First-principles data

transition-state theory on rev-vdW-DF2//r2SCAN+rVV10 run on germanium (100) surface in the 2×1 reconstruction with one bromine atom at each end of every dimer, etch step (*Ge)GeBr3 → *GeBr + GeBr2(g) (GeBr2 leaving; once the site has reacted with 2 Br2), simulation box with 1.28 nm² in-plane area (remark: r2SCAN+rVV10 missed its lab check on barriers; includes the strain of a crowded layer) finished: log10(k/s⁻¹) for barrier crossing at 25 °C = 9.8, log10(k/s⁻¹) for barrier crossing at 250 °C = 11.1, log10(k/s⁻¹) for barrier crossing at 600 °C = 11.8
RPBE//rev-vdW-DF2 run on SiBr2 adsorbate on Mo5Si3(110), Si-terminated (remark: the same calculation in rev-vdW-DF2 missed its lab check on binding energies) finished: G_ads (harmonic), 10 Pa, 200 °C = -0.46 eV, G_ads (harmonic), 10 Pa, 300 °C = -0.20 eV, G_ads (harmonic), 10 Pa, 400 °C = 0.06 eV